Simulation summary

r²SCAN+rVV10 with HSE06 band edges run on TiN(100)/Rb2P3(011) stack, coincidence cell 2 (remark: this method failed a lab check: a barrier's change between two metals on one substrate) finished: φBn = 0.716 eV, φBp = 0.641 eV
r²SCAN+rVV10 run on Co2MnAl(100)/KZnF3(100) (remark: this method failed a lab check: work of separation) finished: interfacial work of separation = 1.78 J/m^2
r²SCAN+rVV10 run on Mg(10-11)/ferroelectric orthorhombic ZrO2(110), coincidence cell 3 finished: minimum distance across the interface d_min = 1.96 Å, interface dipole = 1.17 eV
r²SCAN+rVV10 run on Cu(111) on a KTaO3(110) substrate (remark: this method failed a lab check: a work of adhesion's change between two substrates) finished: interfacial work of separation = 0.830 J/m^2, work of adhesion Wad (at most 2γ_metal) = 0.834 J/m^2, wetting angle = 123 degrees
r2SCAN run on tetragonal Nb3Te2 (I4/mmm) finished: work of adhesion to MgO(001) (r2SCAN) = 0.12 J/m^2
r²SCAN+rVV10 run on Ba2PbO4(001)/SnF3(100) finished: interfacial work of separation = 1.63 J/m^2, minimum distance across the interface d_min = 1.99 Å, interface dipole = -3.30 eV
r²SCAN+rVV10 run on Cmcm YGe(111) on P-4m2 Ga2AsP(100) [zincblende (110)] (remark: this method failed a lab check: work of separation) finished: interfacial work of separation = 1.47 J/m^2
r²SCAN with HSE06 band edges run on Zn/GaSb(110) contact (remark: this method failed a lab check: a barrier's change between two contacts on one III–V crystal; this method failed a lab check: a barrier's change between two nitrides or other such compounds on Si or Ge) finished: φBn = 0.456 eV, φBp = 0.0810 eV
r²SCAN+rVV10 run on Mg2NF(001)/YSF(10-10) finished: interfacial work of separation = 0.647 J/m^2, minimum distance across the interface d_min = 2.18 Å, interface dipole = -0.996 eV
r²SCAN+rVV10 run on R-3m Sb2Te3(0001) on F-43m BeSe(110) finished: interfacial work of separation = 0.241 J/m^2, minimum distance across the interface d_min = 3.76 Å, interface dipole = -0.0320 eV
r²SCAN+rVV10 run on HoS(100)/WO3(001) finished: minimum distance across the interface d_min = 2.15 Å, interface dipole = -3.51 eV
r2SCAN run on monoclinic Y2Ge2O7 (yttrium pyrogermanate) (P2_1/c) finished: crystallographic density Dx = 4.70 g cm⁻³, energy relative to competing phases = 37 meV atom⁻¹, atomization energy per atom = 6.05 eV/atom